DFT results

Formula; System; Method; Remark; Oxygen K-edge absorption threshold shift ΔE relative to the same atom in the absence of the defect [eV]; Centre-of-gravity shift of the O K-edge absorption spectrum with respect to the same atom in the defect-free cell [eV]
melt-quenched amorphous InGaZnO4 (quench rate 3 K/ps); "O atom (neighbours Ga at 1.90 Å (which has 4 O), Ga at 2.06 Å (5 O), In at 2.17 Å (5 O), In at 2.27 Å (5 O); 3.26 Å from the defect) at an O vacancy (charge +2; the missing O was bonded to 1 In, 1 Ga and 2 Zn; nearest metals Zn at 2.1 Å, Zn at 2.2 Å, Ga at 2.2 Å, In at 2.3 Å and Ga at 2.9 Å)"; LAK with a full core hole on r2SCAN geometries; "such values missed their lab check; a learned potential made the glass"; 0.46; 0.17
amorphous In-Ga-Zn-O (In:Ga:Zn = 4:1:1); "O atom (of a hydroxyl; neighbours Zn at 2.02 Å (which has 4 O), In at 2.25 Å (5 O), In at 2.40 Å (5 O); H at 0.992 Å; 0.99 Å from the defect) at interstitial H (charge +1; as a hydroxyl; nearest metals Zn at 2.5 Å, In at 2.6 Å, Ga at 2.6 Å, In at 2.7 Å and In at 3.0 Å)"; r2SCAN with half a core hole; "such values missed their lab check; a learned potential made the glass"; 2.17; 1.69
amorphous In-Ga-Zn-O (In:Ga:Zn = 10:1:1); "O atom (neighbours In at 2.13 Å (which has 5 O), In at 2.16 Å (5 O), In at 2.28 Å (6 O), In at 2.42 Å (5 O); 2.72 Å from the defect) at an O vacancy (charge 0; the missing O was bonded to 4 In; nearest metals In at 1.9 Å, In at 2.1 Å, In at 2.3 Å, In at 2.3 Å and In at 3.4 Å)"; r2SCAN with half a core hole; "such values missed their lab check; a learned potential made the glass"; -0.36; -0.11
non-crystalline Ga2O3; "O atom (neighbours Ga at 1.81 Å (which has 3 O), Ga at 1.89 Å (4 O), Ga at 1.97 Å (6 O); 2.83 Å from the defect) at an O vacancy (charge 0; the missing O was bonded to 3 Ga; nearest metals Ga at 1.3 Å, Ga at 1.8 Å, Ga at 1.9 Å, Ga at 3.2 Å and Ga at 3.4 Å)"; r2SCAN with a full core hole; "such values missed their lab check; a learned potential made the glass; includes a lasting rearrangement of the glass"; -0.22; 0.11
amorphous In-Ga-Zn-O (In:Ga:Zn = 1:1:4); "O atom (neighbours Ga at 1.86 Å (which has 4 O), Zn at 1.93 Å (4 O), In at 2.28 Å (5 O), In at 2.63 Å (4 O); 2.73 Å from the defect) at an O vacancy (charge 0; the missing O was bonded to 2 In and 2 Zn; nearest metals In at 1.8 Å, In at 2.2 Å, Zn at 2.4 Å, Zn at 3.0 Å and Zn at 3.4 Å)"; LAK with a full core hole on r2SCAN geometries; "such values missed their lab check; a learned potential made the glass; it may ionize in a larger cell"; -0.71; -0.47
amorphous In-Ga-Zn-O (In:Ga:Zn = 4:2:3); "O atom (neighbours Ga at 1.89 Å (which has 4 O), Ga at 2.11 Å (5 O), In at 2.16 Å (5 O), Zn at 2.17 Å (4 O); 1.68 Å from the defect) at an O vacancy (charge +2; the missing O was bonded to 1 In, 1 Ga and 1 Zn; nearest metals Zn at 2.0 Å, Ga at 2.5 Å, In at 2.5 Å, Zn at 3.2 Å and Ga at 3.6 Å)"; r2SCAN with half a core hole; "such values missed their lab check; a learned potential made the glass"; 0.17; -0.06
amorphous In-Ga-Zn oxide (In:Ga:Zn = 2:1:2); "O atom (neighbours Ga at 1.85 Å (which has 4 O), Ga at 1.87 Å (4 O), Zn at 2.09 Å (3 O); 3.16 Å from the defect) at an O vacancy (charge 0; the missing O was bonded to 1 In, 1 Ga and 2 Zn; nearest metals Zn at 1.6 Å, Ga at 1.8 Å, Zn at 1.8 Å, In at 2.9 Å and Zn at 3.4 Å)"; r2SCAN with a full core hole; "such values missed their lab check; a learned potential made the glass"; -0.38; -0.01
amorphous In-Ga-Zn oxide (In:Ga:Zn = 1:3:2); "O atom (neighbours Ga at 1.91 Å (which has 5 O), Zn at 1.94 Å (4 O), Zn at 2.07 Å (4 O), Zn at 2.22 Å (4 O); 3.93 Å from the defect) at an O vacancy (charge 0; the missing O was bonded to 3 In and 1 Ga; nearest metals Ga at 1.7 Å, In at 2.2 Å, In at 2.5 Å, In at 2.6 Å and Zn at 3.1 Å)"; LAK with a full core hole on r2SCAN geometries; "such values missed their lab check; a learned potential made the glass"; 0.17; -0.17
amorphous In-Zn oxide (In:Zn = 1:1); "O atom (of a hydroxyl; neighbours Zn at 1.96 Å (which has 5 O), Zn at 2.05 Å (4 O), In at 2.25 Å (5 O); H at 0.976 Å; 0.98 Å from the defect) at interstitial H (charge +1; as a hydroxyl; nearest metals Zn at 2.3 Å, Zn at 2.5 Å, In at 2.7 Å, Zn at 2.7 Å and In at 2.9 Å)"; r2SCAN with half a core hole; "such values missed their lab check; a learned potential made the glass; includes a lasting rearrangement of the glass"; 2.20; 1.44
amorphous In-Ga-Zn-O (In:Ga:Zn = 5:1:6); "O atom (neighbours Ga at 1.86 Å (which has 4 O), Zn at 1.99 Å (4 O), Zn at 2.00 Å (5 O), In at 2.42 Å (6 O); 2.08 Å from the defect) at an O vacancy (charge +2; the missing O was bonded to 2 In and 2 Zn; nearest metals Zn at 2.3 Å, In at 2.4 Å, Zn at 2.5 Å, In at 2.6 Å and Zn at 3.0 Å)"; LAK with a full core hole on r2SCAN geometries; "such values missed their lab check; a learned potential made the glass"; -0.01; 0.17
amorphous In-Ga-Zn-O (In:Ga:Zn = 5:1:3); "O atom (of a hydroxyl; neighbours In at 2.16 Å (which has 6 O), In at 2.17 Å (6 O), In at 2.38 Å (5 O); H at 1.003 Å; 1.0 Å from the defect) at interstitial H (charge +1; as a hydroxyl; nearest metals Zn at 2.4 Å, In at 2.7 Å, In at 2.9 Å, In at 2.9 Å and In at 2.9 Å)"; LAK with a full core hole on r2SCAN geometries; "such values missed their lab check; a learned potential made the glass; includes a lasting rearrangement of the glass"; 1.87; 1.25
amorphous ternary oxide containing indium and zinc in a mole ratio of 1 to 3; "O atom (neighbours Zn at 1.99 Å (which has 4 O), In at 2.06 Å (4 O), In at 2.18 Å (5 O), In at 2.44 Å (5 O); 2.7 Å from the defect) at an O vacancy (charge 0; the missing O was bonded to 2 In and 1 Zn; nearest metals Zn at 1.6 Å, In at 1.9 Å, In at 2.3 Å, Zn at 2.7 Å and Zn at 3.1 Å)"; r2SCAN with half a core hole; "such values missed their lab check; a learned potential made the glass; it may ionize in a larger cell"; -0.57; -0.20
amorphous In-Ga oxide (In:Ga = 3:1); "O atom (of a hydroxyl; neighbours Ga at 1.91 Å (which has 4 O), In at 2.22 Å (6 O), In at 2.27 Å (6 O); H at 0.994 Å; 0.99 Å from the defect) at interstitial H (charge +1; as a hydroxyl; nearest metals Ga at 2.3 Å, In at 2.6 Å, In at 2.8 Å, In at 3.0 Å and In at 3.0 Å)"; LAK with a full core hole on r2SCAN geometries; "such values missed their lab check; a learned potential made the glass"; 1.87; 1.18
amorphous In-Ga-Zn-O (In:Ga:Zn = 2:2:1); "O atom (of a hydroxyl; neighbours Ga at 1.86 Å (which has 4 O), In at 2.31 Å (6 O), Zn at 2.39 Å (5 O); H at 0.973 Å; 0.97 Å from the defect) at interstitial H (charge +1; as a hydroxyl; nearest metals Ga at 2.4 Å, In at 2.5 Å, Zn at 2.8 Å, Ga at 2.9 Å and In at 3.4 Å)"; r2SCAN with half a core hole; "such values missed their lab check; a learned potential made the glass"; 2.41; 1.24
amorphous In-Ga-Zn-O (In:Ga:Zn = 1:1:2); "O atom (neighbours Ga at 1.82 Å (which has 4 O), Zn at 1.92 Å (4 O), Zn at 1.95 Å (3 O); 3.47 Å from the defect) at an O vacancy (charge 0; the missing O was bonded to 2 In and 2 Zn; nearest metals Zn at 1.7 Å, In at 2.2 Å, In at 2.6 Å, Zn at 3.0 Å and Ga at 3.1 Å)"; r2SCAN with a full core hole; "such values missed their lab check; a learned potential made the glass"; -0.25; 0.67
amorphous In-Ga-Zn-O (In:Ga:Zn = 2:1:1); "O atom (neighbours Ga at 1.87 Å (which has 5 O), In at 2.09 Å (4 O), In at 2.19 Å (5 O); 1.52 Å from the defect) at an O vacancy (charge +2; the missing O was bonded to 2 In, 1 Ga and 1 Zn; nearest metals In at 2.1 Å, Zn at 2.4 Å, Ga at 2.4 Å, In at 2.7 Å and In at 3.5 Å)"; r2SCAN with half a core hole; "such values missed their lab check; a learned potential made the glass; the structure isn't a minimum in HSE06"; -0.14; -0.19